[PBEsol] La₂Ce₂TiN₅ (Immm): atomic volume = 15.6 Å^3/atom
[r2SCAN] Cu₃In₃SnBi₂ (P3m1): atomic volume = 23.1 Å^3/atom
[r2SCAN] GdHf₆TaO₁₆ (P1): atomic volume = 11.8 Å^3/atom
[HSE06] ordered Ga₀.₅Al₀.₅P (Pmc2₁): atomic volume = 20.5 Å^3/atom